DFT results

compound  space group  system  theory  volume V from the PBE functional revised for solids (PBEsol) [Å³/atom]  PBEsol formation energy [eV/atom]  highest PBEsol on-site magnetic moment [μ_B]
VZr₂ScN₄  I4/mmm  compare: mixture  PBEsol  10.95  -1.735  1.23